Simulation summary

Crystal, Symmetry, Case, Method, Result
tetragonal Ni5InP, "P4/mmm, #123", -, r2SCAN, lattice constant a 3.652 Å; lattice constant c 6.369 Å
tetragonal Fe6CoPt2Ni, "P4mm, #99", "substitutional copper impurity at the iron site (Cu_Fe) (next to 4 Fe and 8 Pt), 16.7% Cu", PBEsol, lattice constant a 2.739 Å; lattice constant c 15.97 Å; mean distance from the doped site to its 12 nearest neighbours 2.674 Å; change in volume per atom -0.421 %
rhombohedral MnFeBr4, "R-3m, #166", -, r²SCAN+rVV10, lattice constant a 3.769 Å; lattice constant c 37.48 Å
La2PtAl, R3m, "Ga substituting for Al, 1 in 8", r2SCAN, lattice constant a 4.576 Å; lattice constant c 16.90 Å; mean distance from the doped site to its 3 nearest neighbours 2.716 Å; change in volume per atom 0.244 %